{"formula": "tetragonal CaMn2F6", "sg": "P4_2/mnm", "xc": "DFT-r2SCAN", "magnetic moment per atom [μB per atom]": 0.00}